Calculated properties

r2SCAN+rVV10 on rescaled rev-vdW-DF2 geometries run on Mg substituting for one Mo atom at a depth of 2.1 Å in Mo(110) (remark: the same calculation in rev-vdW-DF2 missed its lab check on pure metals) finished: substitution energy (Mg taken from solid Mg, Mo returned to solid Mo) = 0.96 eV, segregation energy (from the like site 4.4 Å deep, negative if this site is favored) = 0.15 eV
PBEsol run on zinc-blende GaAs (F-43m), interstitial Si, charge +2 (remark: from a small supercell, whose images affect the defect strongly) finished: on-site force constant of Si (in any direction) = 6.3 eV/Å²